Simulation summary

Compound	Symmetry	System	Theory	Remark	Result
rutile titania	P4$_{2}$/mnm	point defect Os$_\text{Ti}$, N↑ − N↓ equivalent to 2 μB at q = +2 and 3 μB at q = +1	DD-r2SCAN	depends on the cell's size; the host also self-traps holes; from an extrapolated curve; such barriers missed their lab check, and real ones can be far lower	hole capture barrier E$_{b}$ (classical, CCD, initial charge state q = +1) 0.11 eV
amorphous gallium-zinc oxide (1:2 Ga:Zn)	-	O atom (bonded to 4 Zn; 2.62 Å from the defect) at an O vacancy (charge +2; the missing O was bonded to 1 Ga and 3 Zn; nearest metals Ga at 2.1 Å, Zn at 2.3 Å, Zn at 2.4 Å, Zn at 2.5 Å and Zn at 3.2 Å)	r2SCAN	such values missed their lab check; a learned potential made the glass	¹⁷O quadrupolar coupling constant C_Q -1.68 MHz; quadrupole asymmetry parameter η 0.60
a-Al$_{2}$O$_{3}$ terminated by OH at an areal density of 7.2 nm⁻²	-	band of the Al-O stretch of OH bonded to Al (mixed with the bend of OH bonded to Al; the 2nd highest in wavenumber of 3 such; one mode per cell), supercell cross-section 1.1 nm²	r2SCAN+rVV10	one small patch, and a learned potential made the glass	mean bond distance of the stretching bonds 1.734 angstrom; Cartesian force constant of the bonded pair projected onto the bond axis 19.2 eV/Å²; relative weight of the specified vibration in the band 57 %
Si(100)-(2×1), with one H on each dimer atom	-	reaction Si-H* + B(OEt)3 → Si-B(OEt)2* + EtOH (ligand exchange on a hydrogen-ended surface), 1.18 nm² cell	r2SCAN+rVV10	its k-points omit Γ, so the gap may be too wide	slab ε$_{LUMO}$ referenced to the vacuum level (after the step, any evolved gas removed) -3.03 eV
zinc-blende SiGe	-	vanadium at the Si position, an ordered alloy, charge -1, spin 1, about Td symmetry, nucleus: Si with 4 Ge at 2.39 to 2.40 Å, 7.87 Å from the atom with the most spin, mean of 12 alike	r2SCAN on HSE06 geometries	the isotropic part lacks core polarization	A$_{iso}$(²⁹Si) 0.98 MHz; ²⁹Si anisotropic HFCC A$_{aniso}$ (A∥ = A$_{iso}$ + 2A_aniso) 0.19 MHz
Ni$_{3}$Si (trinickel silicide)	Pm$\bar{3}$m	point defect Zn$_\text{Si}$, element-rich limits at μ$_{i}$ = μ$_{i}$(pure element) or where a vacancy formation energy reaches zero, other compounds neglected	RPBE on r2SCAN geometries	not checked against measurements	dissolution energy of Zn from bulk Zn (Ni-rich) -0.45 eV; dissolution energy of Zn from bulk Zn (Si-rich) 1.25 eV
vacuum-separated Hf$_{0.5}$Zr$_{0.5}$O$_{2}$ (001) slab containing 6 cation planes and constructed from the non-centrosymmetric orthorhombic structure (space group Pca2_1)	-	polar axis c, Hf and Zr in alternate planes, 1×2 cell, with 2 × (OH⁻ added on the positive face and H⁺ added on the negative face), doped with 1 Ta for Hf and 1 N for O per 53 Å² cell, dopants in the middle layers	LDA on r2SCAN+rVV10 geometries	not checked against measurements	Ta solution energy with monoclinic TaON as source and monoclinic HfO$_{2}$ as sink 0.545 eV per Ta
Si on Al's site near the interface of amorphous Al2O3 on amorphous InGaZn4O7	-	5.2 Å into the amorphous Al2O3 from interface 1, at a site bonded to 4 O, Fermi level at the VBM of amorphous InGaZn4O7, against Si and fcc Al	r2SCAN	one site in one model; not checked against measurements	ΔH$_{f}$ (q = +1) -0.45 eV